Calculated properties

## clean β-Si3N4(0001) surface, surface N atom (bonded to 2 Si, and to C of the adsorbate; 0.2 Å below the adsorbate-free surface's top heavy atom) beside intact adsorbed HCOOH, coverage = 0.67/nm2
r2SCAN+rVV10 results
remark: the surface is metastable, as it has a lower form; at best metastable, as a reacted form is lower
shortest bond length N-Si: 1.65 Å
longest bond length N-Si: 1.78 Å
bond length N-C (to the adsorbate): 1.52 Å